1. VPd3 in I4/mmm, on the lattice of MnPd3: LAK magnetic moment 0.50 μB per atom
2. TaMoS3Se in P-3m1: optB88-vdW D(E) averaged from about 0.4 eV below to about 0.4 eV above E_F 0.334 states/eV per atom